First-principles data

Q: What does r²SCAN give for the (111) surface of Ga2SnTe (I-42d)?
A: The surface energy is 0.57 J/m².

Task: estimate the r²SCAN result for the (001) surface of Ti2Pd2Au (Cmcm).
Answer: surface energy 1.61 J/m²

Task: estimate the r²SCAN+rVV10 result for the (101) surface of Nb3B3C (Cmcm).
Answer: surface energy 2.70 J/m²

Task: estimate the r²SCAN result for the (310) surface plane of tetragonal SnTe4Y5 (I4/m, tetragonal).
Answer: surface energy 0.48 J/m²

Task: estimate the r²SCAN result for the (110) surface plane of monoclinic O7Sc2Zr2 (C2/m, monoclinic).
Answer: surface energy 1.08 J/m²

Task: estimate the r²SCAN result for the (112) surface plane of monoclinic CuGaSe3Zn (Cm, monoclinic).
Answer: surface energy 0.43 J/m²

Task: estimate the r²SCAN result for the (10-10) surface plane of hexagonal AlC2Ta3 (P6_3/mmc, hexagonal).
Answer: surface energy 2.28 J/m²

Task: estimate the r²SCAN result for the (101) surface plane of tetragonal HgTi (P4/mmm, tetragonal).
Answer: surface energy 1.32 J/m²

Task: estimate the r²SCAN result for the (0001) surface plane of hexagonal Be2Hf (P6/mmm, hexagonal).
Answer: surface energy 2.49 J/m²

Task: estimate the r²SCAN+rVV10 result for the (11-26) surface plane of rhombohedral Cd4Te5Zn (R3m, rhombohedral).
Answer: surface energy 0.51 J/m²

Task: estimate the r²SCAN result for the (001) surface of AgGa5S8 (P-42m) (remark: may be polar).
Answer: surface energy 0.55 J/m²

Q: What does r²SCAN give for the (010) surface plane of monoclinic Ba3O15Ta4Ti (Pc, monoclinic) (remark: perhaps lowered by a distortion)?
A: The surface energy is 1.03 J/m².

Q: What does r²SCAN give for the (103) surface plane of tetragonal Co3Fe2 (I4/mmm, tetragonal)?
A: The surface energy is 2.92 J/m².

Task: estimate the r²SCAN result for the (001) surface plane of tetragonal B3Mo5 (I4/mcm, tetragonal).
Answer: surface energy 3.03 J/m²

Task: estimate the r²SCAN+rVV10 result for the (310) surface plane of cubic As4GaIn3 (P-43m, cubic).
Answer: surface energy 0.62 J/m²

Task: estimate the r²SCAN result for the (211) surface of Fe7Al (Im-3m).
Answer: surface energy 2.56 J/m²